{"compound": "Fr4Sr3CaBi4", "space_group": "P4/nmm", "method": "r2SCAN+rVV10", "volume per atom [Å3/atom]": 49}
{"compound": "Ti2WCo9", "space_group": "P-3m1, trigonal", "method": "r²SCAN", "bulk modulus B0 [GPa]": 236}
{"compound": "ErFe4P2", "space_group": "P4_2/mnm, tetragonal", "method": "r²SCAN", "ρ_calc [g/cm^3]": 7.87, "energy above the convex hull of competing phases [meV/atom]": 31, "Fermi-level density of states [per eV per atom]": 0.49}
{"compound": "Nb2N3", "space_group": "P-4m2, tetragonal", "method": "r2SCAN+rVV10", "calculated Eg [eV]": 0.0}
{"compound": "Sn2SiTe6", "space_group": "P1, triclinic", "method": "r2SCAN+rVV10", "net magnetic moment μ [μ_B/atom]": 0.0}
{"compound": "RaSnF6", "space_group": "F-43m, cubic", "method": "r²SCAN", "G [GPa]": 5, "elastic modulus [GPa]": 15}
{"compound": "In2GeO2", "space_group": "P-42_1m, tetragonal", "method": "r²SCAN", "ρ_calc [g/cm^3]": 5.69, "energy above the convex hull of competing phases [meV/atom]": 12, "cohesive energy per atom [eV/atom]": 4.10}
{"compound": "ZrCoPd2", "space_group": "P4/mmm, tetragonal", "method": "r²SCAN", "formation energy per atom [eV/atom]": -0.6}
{"compound": "CuMnOSe", "space_group": "P-1", "method": "r2SCAN+rVV10", "remark": "the magnetic order is undecided", "net magnetic moment μ [μ_B/atom]": 0.0}
{"compound": "Sr4Ni3O9", "space_group": "P321, trigonal", "method": "r2SCAN+U", "volume per atom [Å3/atom]": 13}
{"compound": "Tl3In2O5(OH)5", "space_group": "Pm, monoclinic", "method": "DD-r2SCANH with spin-orbit coupling", "bandgap difference (lowest direct − fundamental, DD-r2SCANH) [eV]": 0.00}
{"compound": "Fe3Cu2ZnAl4", "space_group": "Pmmm, orthorhombic", "method": "r²SCAN", "formation energy per atom [eV/atom]": -0.2}
{"compound": "NiGaF5", "space_group": "P2_1/c, monoclinic", "method": "r2SCAN+U", "volume per atom [Å3/atom]": 11}
{"compound": "FeAlGe", "space_group": "P4/nmm", "system": "double counting: fixed, bands: pbesol, kelvin: 600", "method": "PBEsol+DMFT at 600 K with a fixed double counting, paramagnetic", "paramagnetic DMFT band gap [eV]": 0.0, "DMFT mass renormalization": 1.49, "DMFT-calculated electronic heat capacity coefficient per f.u. [mJ/(mol K²)]": 7.7, "largest long-lived local moment along one axis in paramagnetic DMFT [μ_B]": 0.42, "largest equal-time local moment along one axis in DMFT [μ_B]": 1.73}
{"compound": "half-Heusler MgNiBi", "method": "r²SCAN", "calculated Eg [eV]": 0.0}
{"compound": "Ni2Ti3N3", "space_group": "I4/mmm", "method": "PBEsol", "ρ_calc [g/cm^3]": 6.42, "energy above the convex hull of competing phases [meV/atom]": 84, "Fermi-level density of states [per eV per atom]": 0.75}
{"compound": "Mn4BeAlB4", "space_group": "Pmma, orthorhombic", "system": "double counting: fixed, bands: pbesol, kelvin: 600", "method": "PBEsol+DMFT at 600 K with a fixed double counting, paramagnetic", "paramagnetic DMFT band gap [eV]": 0.0, "DMFT mass renormalization": 1.89, "DMFT-calculated electronic heat capacity coefficient per f.u. [mJ/(mol K²)]": 37.5, "largest long-lived local moment along one axis in paramagnetic DMFT [μ_B]": 0.76, "largest equal-time local moment along one axis in DMFT [μ_B]": 2.04}
{"compound": "Ti3Ta2NbMn6Ge5Si", "space_group": "Amm2, orthorhombic", "system": "double counting: fixed, bands: r2scan, kelvin: 600", "method": "r2SCAN+DMFT at 600 K with a fixed double counting, paramagnetic", "paramagnetic DMFT band gap [eV]": 0.0, "largest equal-time local moment along one axis in DMFT [μ_B]": 2.23}
{"compound": "Ti2SnO6", "space_group": "Pca2_1, orthorhombic", "method": "r2SCAN+rVV10", "formation energy per atom [eV/atom]": -2.9}
{"compound": "BiRhRuO6", "space_group": "P312, trigonal", "method": "r2SCAN+rVV10", "volume per atom [Å3/atom]": 12}
{"compound": "MAB phase Mn2AlB2", "system": "j: 1.15, double counting: fixed, bands: r2scan, kelvin: 600", "method": "r2SCAN+DMFT at 600 K with J = 1.15 eV and a fixed double counting", "magnetic-ion character at the poorer band edge in DMFT, set to 0 if gapless or if a wide band determines the gap [%]": 0.00}
{"compound": "NaCuMnGeO4", "space_group": "I-4, tetragonal", "system": "start: HSE06", "method": "spin-polarised G₀W₀@HSE06 (with r2SCAN+U's spin-orbit coupling added)", "HSE06+G0W0 band gap with spin-orbit coupling [eV]": 2.20, "exchange splitting of the conduction band minimum from G0W0 on top of HSE06 including spin-orbit coupling [eV]": 0.00, "HSE06+G0W0+SOC energy of the lowest empty d level relative to the conduction band minimum [eV]": 3.67}
{"compound": "SeIBr", "space_group": "Pna2_1, orthorhombic", "method": "r2SCAN+D4", "calculated Eg [eV]": 1.3}
{"compound": "Ba2MnSi2O7I", "space_group": "P4bm, tetragonal", "method": "HSE06", "calculated Eg [eV]": 3.3}
{"compound": "Ga2Ge2Te", "space_group": "I41/amd", "system": "(101) surface", "method": "r²SCAN", "E_surf [J/m²]": 0.8}
{"compound": "alpha-PbO2-type MgF2", "system": "treated as non-magnetic", "method": "r2SCAN+rVV10", "ρ_calc [g/cm^3]": 3.26, "cohesive energy per atom [eV/atom]": 5.06, "measured": "MgF2 (P42/mnm): cohesive energy = 336.82 kcal/mol (single crystal, atomization enthalpy at 298.15 K); MgF2 (sellaite, P42/mnm): density = 3.148 g/cm³ (artificial material)"}
{"compound": "Nb5Fe3", "space_group": "C2/m, monoclinic", "method": "r²SCAN", "largest atomic magnetic moment [μ_B]": 2.43, "net magnetization [T]": 0.00, "spin polarization ratio at the Fermi energy (absolute value) [%]": 0.00, "FM stabilisation energy against the most favourable competing order [meV per magnetic atom]": -14}
{"compound": "CoGe", "space_group": "P2_1/c, monoclinic", "method": "r²SCAN", "formation energy per atom [eV/atom]": 0.0}
{"compound": "Zn24ScMo7O40", "space_group": "P3", "system": "no spin", "method": "r²SCAN", "ρ_calc [g/cm^3]": 5.70, "cohesive energy per atom [eV/atom]": 4.50, "Fermi-level density of states [per eV per atom]": 0.111}
{"compound": "Ca2MgS3", "space_group": "P-3m1", "method": "r²SCAN", "volume per atom [Å3/atom]": 21}
{"compound": "Ca2AgAuAs2", "space_group": "Pmmn, orthorhombic", "method": "r²SCAN", "formation energy per atom [eV/atom]": -0.9}
{"compound": "GdSbO3", "space_group": "Pnma, orthorhombic", "method": "HSE06", "calculated Eg [eV]": 1.5}